B2GP-PLYP-D3(BJ)//ωB97X-D3(BJ) predicts that the gas-phase dissociative electron attachment e⁻ + HfCl2(OMe) → HfCl2⁻ + OCH3 (remark: not checked against measurements) has a thermochemical onset at 0 K of 4.02 eV.
PBE0-D3(BJ)//ωB97X-D3(BJ) predicts that the EI fragmentation TeI + e⁻ → I⁺ + Te + 2e⁻ in the gas phase (remark: not checked against measurements) has a thermochemical onset at 0 K of 12.29 eV.
r2SCAN-D4//ωB97X-D3(BJ) predicts that the gas-phase ion-pair formation e⁻ + InMePh → InMe⁺ + Ph⁻ + e⁻ (remark: not checked against measurements) has a thermochemical onset at 0 K of 7.89 eV.
B2GP-PLYP-D3(BJ)//ωB97X-D3(BJ) gives the gas-phase dissociative electron attachment e⁻ + MoMeF → MoMe + F⁻ (remark: not checked against measurements) a thermochemical onset at 0 K of 1.82 eV.
r2SCAN-D4//ωB97X-D3(BJ) predicts that the gas-phase dissociative electron attachment e⁻ + Fe(CO)3(CNMe) → Fe(CO)3⁻ + CNMe (CNMe: methyl isocyanide) (remark: not checked against measurements; a ground state's spin is unsure) has a thermochemical onset at 0 K of -0.08 eV.
B2GP-PLYP-D3(BJ)//ωB97X-D3(BJ) predicts that the gas-phase dissociative ionization e⁻ + InH(NEt2) → InH + NEt2⁺ (rearranged) + 2 e⁻ (remark: not checked against measurements) has a thermochemical onset at 0 K of 6.19 eV.
B2GP-PLYP-D3(BJ)//ωB97X-D3(BJ) predicts that the gas-phase dissociative ionization e⁻ + InMe(OMe)2 → InMe(OMe)⁺ + OCH3 + 2 e⁻ (remark: not checked against measurements) has a thermochemical onset at 0 K of 9.62 eV.
PBE0-D3(BJ)//ωB97X-D3(BJ) predicts that the gas-phase ion-pair formation e⁻ + GaMe2Br → GaMe2⁺ + Br⁻ + e⁻ (remark: not checked against measurements) has a thermochemical onset at 0 K of 6.75 eV.
r2SCAN-D4//ωB97X-D3(BJ) predicts that the gas-phase dissociative ionization e⁻ + In(CH2SiMe3)Cl2 → In(CH2SiMe3)Cl + Cl⁺ + 2 e⁻ (remark: not checked against measurements) has a thermochemical onset at 0 K of 16.88 eV.
PBE0-D3(BJ)//ωB97X-D3(BJ) gives the gas-phase dissociative ionization e⁻ + CFBrI2 → CFBrI + I⁺ + 2 e⁻ a thermochemical onset at 0 K of 12.12 eV.
PBE0-D3(BJ)//ωB97X-D3(BJ) predicts that the gas-phase dissociative electron attachment e⁻ + OsO3F2 → OsO3F⁻ + F (remark: not checked against measurements) has a thermochemical onset at 0 K of -0.12 eV.
B2GP-PLYP-D3(BJ)//ωB97X-D3(BJ) predicts that the gas-phase DEA pathway from TaCl3(NH2) to the fragment anion NH2⁻ and its neutral counterpart TaCl3 (remark: not checked against measurements; a ground state's spin is unsure) has a thermochemical onset at 0 K of 3.46 eV.